Computed values

formula & system & theory & result \\
\hline
aluminium nitride & Ga$_{\mathrm{Al}}$-N$_{\mathrm{i}}$ complex, charge +1, spin 1, about Cs symmetry, nucleus: Al with 4 N at 1.86 to 1.90 Å, 5.28 Å from the atom with the most spin, mean of 2 alike & HSE06 & ²⁷Al quadrupolar coupling constant -2.67 MHz; asymmetry parameter of the electric-field-gradient (EFG) tensor 0.88; Voronoi spin population of the atom 0.004 electrons; s-projected spin magnetization within the atom's PAW sphere 0.001 electrons; integrated p spin density inside the atomic PAW sphere 0.002 electrons \\
sapphire (aluminium oxide) & point defect W$_{\mathrm{i}}$, charge +2, spin 1, about S6 symmetry, nucleus: Al with 6 O at 1.81 to 2.00 Å, 2.89 Å from the atom with the most spin, mean of 6 alike & PBEsol on HSE06 geometries & ²⁷Al quadrupolar coupling constant -2.69 MHz; Voronoi spin population of the atom 0.007 electrons \\